Within DFT-HSE06, La2Pt5Si2 [P4/mmm] is found to have a calculated band gap of 0.00 eV.